First-principles data

Within PBEsol, Zn2SnSiO6 [R3] (+3.6% biaxial strain in the (11-20) plane, other dimensions held) is found to have a static dielectric constant of 24.1.